DFT results

crystal & space group & method & rigidity modulus [GPa] & E [GPa] \\
\hline
sodium lutetium fluoride & P4/nbm, no. 125 & DFT (r2SCAN) & 31 & 81 \\
Bi$_{3}$In$_{4}$ & I-43d, no. 220 & DFT (r2SCAN) & 12 & 33 \\